{"formula": "zircon-type HfSiO₄", "case": "La–Si complex (La_Hf–Si_Hf), charge state -2, C1 symmetry", "xc": "HSE06 at r2SCAN's lattice", "mean distance from Si to 3 O neighbours (for the defect's Si) [Å]": 1.734}